- SnCdSe2 (No. 123), -2.4% uniaxial strain along [001]: r2SCAN unit-cell parameter a 4.155 Å, c-axis length 5.699 Å, mass density 6.566 g cm⁻³, mean NN distance 2.850 Å, smallest first-neighbour distance of selenium 2.850 Å, maximum first-shell bond length around selenium 2.938 Å
- TiMoSe4 (No. 51), at 3 GPa: PBE+D3(BJ) unit-cell parameter a 12.10 Å, unit-cell edge length b 3.291 Å, c-axis length 5.785 Å, mass density 6.627 g cm⁻³, mean NN distance 2.514 Å, smallest first-neighbour distance of titanium 2.514 Å